Simulation summary

Calculations on the Y_{Hf}-Cuᵢ associate in m-hafnium(IV) oxide (charge -2) with r²SCAN yield a Q_O (Bader, single atom at r = 3.7 Å from the defect centre) of -1.30 e, a Q_Hf (Bader, single atom at r = 3.9 Å from the defect centre) of 2.47 e, a Q_O (Bader, single atom at r = 4.2 Å from the defect centre) of -1.31 e and a Q_O (Bader, single atom at r = 4.6 Å from the defect centre) of -1.30 e.
Calculations on MeOH adsorbed on bare diamond(100), with symmetric dimers (2×1) (coverage 0.99 per nm², reacted: split into CH3O (on C) and H (on C), 1 O-H bond opened) with RPBE-D3//r2SCAN+rVV10 (remark: the same calculation in r2SCAN+rVV10 missed its lab check; other products may be lower) yield a reactive adsorption energy E_ads vs. gas-phase adsorbate (more negative = stronger binding) of -3.15 eV.